DFT results

Crystal & Space group & System & Functional & Remark & Result & measured \\
\hline
orthorhombic FeCu$_2$SbO$_6$ & No. 73 & - & r²SCAN+U & - & minimum Cu–O interatomic distance 1.91 Å; minimum Sb–O interatomic distance 1.96 Å; minimum Fe–O interatomic distance 1.97 Å & - \\
orthorhombic Ga$_2$InAuBa & No. 44 & - & r²SCAN & - & interband imaginary permittivity ε″ at 0.5 eV 36; interband imaginary permittivity ε″ at 0.75 eV 21; interband imaginary permittivity ε″ at 1 eV 24; interband imaginary permittivity ε″ at 1.25 eV 31; interband imaginary permittivity ε″ at 1.5 eV 31; interband imaginary permittivity ε″ at 2 eV 16 & - \\
orthorhombic ZnSr$_2$Ba$_8$ & No. 71 & - & r²SCAN & metallic, and in good metals electrons carry most of the heat & ratio of bulk to shear moduli (K/G) 1.82; speed of longitudinal sound waves 2.20 km s⁻¹; shear sound velocity 1.24 km s⁻¹; Debye sound velocity v$_D$ 1.38 km s⁻¹; θ$_D$ 105 K; amorphous limit of the lattice thermal conductivity 0.17 W m⁻¹ K⁻¹ & - \\
hexagonal FeYbOSe & No. 186 & - & r²SCAN & - & magnetization M 0.00 μ_B/atom & - \\
trigonal Ti$_3$HfC$_2$As$_2$ & No. 156 & - & r²SCAN & - & modulus of rigidity (G) 88.0 GPa; Young modulus 227 GPa; Poisson ratio (ν) 0.29; density 7.39 g/cm³; incompressibility K 176 GPa; A$_U$ 1.3 & - \\
monoclinic La$_4$AsP$_2$Te & No. 10 & - & r²SCAN+rVV10 & - & density of states at the Fermi energy 0.27 per eV per atom & - \\
MnIn2SbO8 & Cmmm & 121Sb Mössbauer spectrum & r²SCAN & - & Sb isomer shift relative to InSb 7.82 mm/s; Sb Mössbauer quadrupole coupling constant e²qQ -5.32 mm/s; main component V$_{zz}$ of the EFG tensor at Sb 12.1 ×10²¹ V/m²; EFG asymmetry (Sb) 0.71 & - \\
triclinic LuNaP$_2$S$_6$ & No. 2 & - & r²SCAN shifted to the HSE06 gap & - & RI (long-wavelength limit) 2.30; ε$_∞$ 5.29; real refractive index (589 nm) 2.40; long-wavelength Δn 0.210; birefringence value (Δn) at λ = 589 nm 0.234; Abbe value 18 & - \\
orthorhombic Pt$_3$Pd$_4$Rh & No. 25 & - & r²SCAN & - & logarithmic derivative of the magnetic moment with respect to volume 3.18; incompressibility K 216 GPa & - \\
hexagonal Fe$_3$W$_4$ & No. 191 & - & r²SCAN & - & optical dielectric constant (real part, 633 nm) -6.3; imaginary part of the relative permittivity at 633 nm 31 & - \\
monoclinic SeO$_2$ & No. 9 & - & r²SCAN+rVV10 shifted to the HSE06 gap & - & RI (long-wavelength limit) 1.95; ε$_∞$ 3.79; real refractive index (589 nm) 2.00; long-wavelength Δn 0.153; birefringence value (Δn) at λ = 589 nm 0.175; Abbe value 25 & SeO2 (P42/mbc): refractive index 1.76 (at 589 nm), size of the birefringence 0.03 (at 589 nm) \\
tetragonal LaAs$_2$ & No. 141 & - & r²SCAN & - & average Bader charge of La 1.61 e; average Bader charge of As -0.80 e & - \\
tetragonal Ag$_2$BaS$_2$ & No. 139 & - & r²SCAN & - & effective mass of conduction electrons within the a–b plane 0.28 m₀; electron m* (∥ c) 0.20 m₀ & - \\
monoclinic ordered In$_{0.75}$Al$_{0.25}$N & No. 8 & - & r²SCAN & - & elastic stiffness C11 255 GPa; elastic stiffness C12 98.3 GPa; elastic stiffness C13 114 GPa; elastic stiffness C22 247 GPa; elastic stiffness C23 108 GPa; elastic stiffness C33 242 GPa & - \\
cubic PdEuSi & No. 198 & - & r²SCAN & - & main component V$_{zz}$ of the EFG tensor at Eu 0.12 ×10²¹ V/m²; EFG asymmetry (Eu) 0.00; Eu quadrupolar coupling magnitude 2.54 MHz; highest zero-field quadrupole resonance frequency of the Eu nuclei 0.763 MHz; main component V$_{zz}$ of the EFG tensor at Pd 9.54 ×10²¹ V/m²; EFG asymmetry (Pd) 0.00 & - \\
orthorhombic Ru$_6$VTa$_5$ & No. 71 & - & r²SCAN & - & elastic stiffness C44 105 GPa; elastic stiffness C55 151 GPa; elastic stiffness C66 79.8 GPa & - \\
Ba8AuZn2 & C2/m & - & r²SCAN & - & average Bader charge of Ba 0.71 e; average Bader charge of Au -2.11 e; average Bader charge of Zn -1.80 e & - \\
CaMgAu2Zn & I-4m2 & - & r²SCAN & - & E$_{form}$ -0.61 eV/atom & - \\
LaCeTi2O6 & Pmn21 & - & r²SCAN+U & - & volume 12.6 Å³/atom & - \\
rhombohedral Al$_3$PtCa$_2$ & No. 166 & - & r²SCAN & - & volume 19.7 Å³/atom & - \\
monoclinic PaBrCl$_3$ & No. 12 & - & r²SCAN+rVV10 shifted to the HSE06 gap & - & direct-transition absorption onset at α = 1 × 10⁴ cm⁻¹ 3.40 eV; theoretical energy difference ΔE (absorption onset minus band gap) 0.36 eV; direct-transition absorption onset at α = 10 × 10⁴ cm⁻¹ 5.28 eV; direct optical absorption coefficient α at λ = 589 nm 0.00 per μm; maximum theoretical PV efficiency for a 0.5-micrometer-thick absorber (direct absorption only) 1.5 % & - \\
O2RuF5 & Immm & - & HSE & - & theoretical smallest direct gap 0.08 eV & - \\
tetragonal AlMn$_2$V$_3$ & No. 99 & - & r²SCAN & - & occupation n_3d per V atom 4.0; barycentre of the filled part of the V 3d band referenced to the Fermi energy -1.59 eV; occupation n_3d per Mn atom 5.8; barycentre of the filled part of the Mn 3d band referenced to the Fermi energy -2.36 eV; occupation n_3p per Al atom 2.6; barycentre of the filled part of the Al 3p band referenced to the Fermi energy -3.29 eV & - \\
cubic HfPtBa$_2$O$_6$ & No. 225 & - & r²SCAN & - & volume 13.7 Å³/atom & - \\
orthorhombic Ba$_4$SeCl$_6$ & No. 44 & - & r²SCAN+rVV10 & - & electron effective mass for density of states calculations 0.94 m₀; N$_C$ (300 K) 2.3e+19 per cm³; CB1–CB2 separation 0.77 eV; effective mass of holes 5.4 m₀; valence band DOS mass 8.3 m₀; N$_V$ (300 K) 6e+20 per cm³ & - \\
orthorhombic Fe$_4$O$_5$ & No. 63 & - & r²SCAN+U & - & magnetization M 0.00 μ_B/atom & - \\
tetragonal ZnFr$_2$F$_5$ & No. 123 & - & r²SCAN & - & average Bader volume of Fr 38.6 Å3; average Bader volume of Zn 7.5 Å3; average Bader volume of F 15.3 Å3 & - \\
monoclinic In$_3$Cs$_2$Cl$_5$ & No. 12 & - & r²SCAN+rVV10 & - & splitting of the top two valence bands 0.40 eV & - \\
tetragonal Zr$_3$Te$_2$ & No. 139 & - & r²SCAN+rVV10 & - & occupation n_4d per Zr atom 3.1; barycentre of the filled part of the Zr 4d band referenced to the Fermi energy -1.61 eV; occupation n_5s per Te atom 1.7; barycentre of the filled part of the Te 5s band referenced to the Fermi energy -11.96 eV; occupation n_5p per Te atom 4.4; barycentre of the filled part of the Te 5p band referenced to the Fermi energy -3.63 eV & - \\
Zr5Ir6In & Immm & - & r²SCAN & - & N(E$_F$) including spin-orbit coupling 0.61 per eV per atom & - \\
monoclinic LaAu$_2$S$_4$O$_{16}$ & No. 12 & - & r²SCAN & - & magnetisation μ$_{0M}$ 0.034 T & - \\
monoclinic Li$_2$Mn(SO$_4$)$_2$·2H$_2$O & No. 14 & - & r²SCAN+U+rVV10 & - & occupation n_3d per Mn atom 5.2; occupied Mn 3d band centre relative to the VBM -1.91 eV; occupation n_1s per H atom 0.4; occupied H 1s band centre relative to the VBM -8.19 eV; occupation n_3p per S atom 1.2; occupied S 3p band centre relative to the VBM -7.20 eV & - \\